DFT results

Cs<sub>2</sub>K<sub>2</sub>TeSe in #74 by r²SCAN → calculated energy gap 2.50 eV
LaFe4Al8 in C2/m, Zn substituting for Al (10-fold site), 1 in 16 by HSE → density of electronic states g(E) within roughly 0.4 eV on either side of the Fermi level 0.286 states/eV per atom, DOS spin polarization near E<sub>F</sub> -18.31 %, net spin magnetization integrated over the cell 20.64 μ_B, largest atomic spin magnetic moment 2.865 μ_B
YScGa in P4/nmm, (100) surface, 6.4 Å film by GGA-PBEsol → calculated energy gap 0.00 eV
Ca<sub>5</sub>Ir<sub>3</sub>S<sub>6</sub>O<sub>6</sub> in #189 by vdW-DF-cx (remark: doubtful: it includes the strain energy of another functional's geometry) → ΔH<sub>mix</sub> relative to Ca<sub>5</sub>Ir<sub>3</sub>O<sub>12</sub> (P-62m) and Ca<sub>5</sub>Ir<sub>3</sub>S<sub>12</sub> (P-62m) 311.3 meV per atom
Ca10InHg5 in Cmme, far pair by r²SCAN → density of electronic states g(E) within roughly 0.4 eV on either side of the Fermi level 0.834 states/eV per atom, defect pairing energy (negative when pairing is favourable) -0.013 eV
TiSnPt<sub>2</sub>Se<sub>8</sub> in #8 by rVV10 → density of electronic states g(E) within roughly 0.4 eV on either side of the Fermi level 0.231 states/eV per atom
YbHgSn (11-20) in #186, 4.8 Å thick film by HSEsol → calculated energy gap 0.00 eV
Ba<sub>2</sub>As<sub>3</sub>P<sub>3</sub> in #8 by TPSS (remark: doubtful: it includes the strain energy of another functional's geometry) → ΔH<sub>mix</sub> relative to BaP<sub>3</sub> (C2/m) and BaAs<sub>3</sub> (C2/m) 37.20 meV per atom
AuIn<sub>8</sub> (100) in #139, 9.8 Å thick film by GGA-PBEsol → specific surface energy 0.44 J/m2
CoNi in R-3m, (0001) surface, 8.0 Å film by GGA-PBEsol → total magnetic moment per atom 1.16 μB per atom
V6Ga2C in I4/mmm, (101) surface, 13.2 Å film by LDA → WF 4.59 eV
CaMo<sub>2</sub>O<sub>4</sub> in #74, vanadium-on-Mo substitution, on 1 of 8 sublattice sites by GGA-PBEsol (remark: doubtful: the cell isn't fully relaxed) → ΔE<sub>sub</sub> -1.89 eV
Rb2AgCrCl6 in R-3 by r2SCANh → calculated widest gap in the density of states around E<sub>F</sub> 2.522 eV, calculated energy gap between occupied and unoccupied states 2.522 eV, largest atomic spin magnetic moment 2.876 μ_B
Mg<sub>7</sub>In<sub>4</sub>Sn in #164, neutral Mg<sub>In</sub> center (site 1 of 2), 48-site supercell, all Δμ = 0 relative to the elemental phases by r²SCAN → formation energy E<sub>f</sub> 0.28 eV
La<sub>14</sub>InSn in #123 by HSE → density of electronic states g(E) within roughly 0.4 eV on either side of the Fermi level 1.049 states/eV per atom
alpha-NbPd<sub>3</sub> by GGA-PBEsol → density of electronic states g(E) within roughly 0.4 eV on either side of the Fermi level 0.500 states/eV per atom